{"formula": "Rh5Cu", "sg": "P4/mmm", "case": "pressure: 4 GPa", "xc": "r2SCAN meta-GGA", "atomic volume [Å^3/atom]": 13.2}
{"formula": "Fr6Te2SeS", "sg": "P3", "xc": "HSE06 hybrid DFT", "atomic volume [Å^3/atom]": 50.6}
{"formula": "TiNiCuIn", "sg": "F-43m", "xc": "PET-OMat-S (machine-learned potential)", "atomic volume [Å^3/atom]": 14.7}
{"formula": "Li3Tl2Br5", "sg": "C2/m", "case": "(001) biaxial strain, ε = +1%", "xc": "DFT (PBEsol)", "atomic volume [Å^3/atom]": 26.9}